Calculated properties

Calculations on the etch step (*O)SiF3 + Cl2(g) → *OCl + SiClF3(g) (Cl2 breaking the last Si-O back bond; once the site has reacted with 2 HF) on α-cristobalite SiO2(101) with 4.9 NH2 per nm² (1.63 nm² cell) with rev-vdW-DF2//r2SCAN+rVV10 (remark: r2SCAN+rVV10 missed its lab check on barriers; a lower path may exist; the surface is metastable, as it has a lower form) yield a ΔE‡ relative to the adsorbed reactants of 3.03 eV, a transition-state energy relative to the separated reactants of 2.47 eV and a reverse barrier from the adsorbed products of 1.31 eV.